Computed values

| Compound | Space group | Case | Functional | Remark | Computed band-gap energy [eV] |
|---|---|---|---|---|---|
| monoclinic Ga₂V₂O₇(1 1 0) | C2/m | 4.9 Å thick film | HSE | doubtful: the cells may be in different spin or electronic states, so their differences needn't come from the stated change | 2.0 |
| tetragonal BaGeAs₂(1 1 0) | I4̄2d | 7.9 Å thick film | LDA | - | 1.0 |
| trigonal YPd₂ZnGa₂(112̄0) | P3̄m1 | 6.4 Å thick film | HSE | - | 0.0 |
| hexagonal Sc₃RuRh₂Ga₃(101̄0) | P6̄2m | 12.6 Å thick film | HSE | - | 0.0 |